DFT results

| crystal | space group | case | lab value | functional | remark | result |
|---|---|---|---|---|---|---|
| (001) AuYSi surface | Pnma | 15.4 Å film | - | optB88-vdW | - | density of states within about 0.2 eV of the Fermi level 0.554 states/eV per atom |
| AlMn | Pm-3m | - | AlMn (τ, P4/mmm): ordered moment 1.94 μB (for Mn) | r2SCAN | - | largest spin moment on one atom 3.377 μB |
| CrAs2 | Cmc21 | (010) surface, 5.7 Å film | - | r2SCAN | - | mean distance to the nearest neighbour 2.470 Å; distance between the film's outermost nuclei 5.236 Å; shortest distance between two atoms 2.429 Å |
| Cd<sub>4</sub>Mg<sub>2</sub>SeTe<sub>5</sub> | Pmm2 | Cu on the Mg site (Cu<sub>Mg</sub>) (site 2 of 2), 1 in 4 | - | PBEsol | - | substitution energy 2.19 eV |
| InAl<sub>3</sub>Rh<sub>2</sub>Ir<sub>2</sub>Fe<sub>4</sub>Hf<sub>4</sub> | Fmm2 | - | - | r2SCAN | - | volume 14.8 Å³ per atom |
| Ni<sub>3</sub>Ru<sub>3</sub>WTi | P-4m2 | - | - | PBEsol | - | volume 12.6 Å³ per atom |
| (010) CuGe<sub>3</sub>As<sub>4</sub> surface | Pmn2<sub>1</sub> | 13.3 Å film | - | LDA | - | density of states within about 0.2 eV of the Fermi level 0.357 states/eV per atom |
| Mg<sub>3</sub>Sr<sub>4</sub> | Cmmm | Cd on the Mg site (Cd<sub>Mg</sub>), 1 in 12 | - | vdW-DF-C09 | doubtful: it includes the strain energy of another functional's geometry | substitution energy -0.21 eV |
| HfW2RuO8 | Cmm2 | (010) surface, 3.4 Å film | - | PBEsol | - | density of states within about 0.2 eV of the Fermi level 0.683 states/eV per atom |
| NiCuZnAl | F-43m | - | - | PBEsol | - | lowest optical phonon at the zone centre (negative if imaginary) 156.1 cm⁻¹ |
| hexagonal Laves phase WBe<sub>2</sub> | - | - | - | WC | - | density of states within about 0.4 eV of the Fermi level 0.246 states/eV per atom |
| WTa<sub>3</sub>S<sub>7</sub>Se | Cm | neutral Ta vacancy (V<sub>Ta</sub>) (site 3 of 3), 36-atom cell, from the pure elements | - | r2SCAN+rVV10 | - | formation energy 6.03 eV |
| (110) Al<sub>3</sub>IrFe<sub>2</sub> surface | P4/mmm | 4.1 Å film | - | r2SCAN | - | spin polarisation near the Fermi level 2.47 %; largest spin moment on one atom 2.760 μB |
| (010) GaZnBa surface | Pnma | 7.3 Å film | - | r2SCAN | - | surface energy 0.63 J/m² |
| In<sub>3</sub>PAs<sub>2</sub> | P3m1 | neutral As vacancy (V<sub>As</sub>) (site 1 of 4), 48-atom cell | - | SCAN+rVV10 | doubtful: the moment doesn't fit the electron count, so bands are partly filled on this k-mesh | theoretical gap between filled and empty levels 0.000 eV |
| (110) AlInZr<sub>2</sub> surface | Pmmm | 10.0 Å film | - | AM05 | - | surface energy 1.59 J/m² |